{"formula": "amorphous SiO2 bearing 4.1 fluorine atoms per square nanometer", "case": "surface Si atom (bonded to 4 O, and to N of the adsorbate; 3.1 Å below the adsorbate-free surface's top heavy atom) beside intact adsorbed BuNH2, adsorption density 0.69 nm⁻²", "xc": "r2SCAN on r2SCAN+rVV10 geometries", "remark": "one small patch, and a learned potential made the glass; the surface is metastable, as it has a lower form", "ground-state QTAIM charge of Si [e]": 3.22, "Bader charge of Si with the core hole (hole charge included) [e]": 3.36}
{"formula": "an extra Si atom in amorphous Ru80P20", "case": "relaxed from the largest voids, mean over sites", "xc": "r²SCAN", "remark": "a learned potential made the glass", "Bader partial charge of silicon at the transition state of the lowest-activation-energy hop [e]": 1.22, "volume enclosed by the zero-flux surfaces around Si at the lowest-barrier hop's saddle point [Å³]": 8.7, "magnetic moment of Si at the saddle point of the lowest-barrier hop [Bohr magnetons]": 0, "nearest-neighbor distance of Si at the saddle point of the lowest-barrier hop [Å]": 2.25}